NiPS [Pbcn]
functional: HSE
calculated monolayer band gap: 2.37 eV